Be₂BaGe₂O₇ (space group Pmn2₁, #31)
functional: r2SCAN meta-GGA
electron DOS mass mde: 0.45 mₑ
conduction band effective density of states Nc at 300 K: 7.6e+18 per cm³
energy offset of the second conduction band from the first: 0.94 eV
mh*: 6.3 mₑ
DOS effective mass m*_DOS (holes): 15 mₑ
NV (300 K): 1.5e+21 per cm³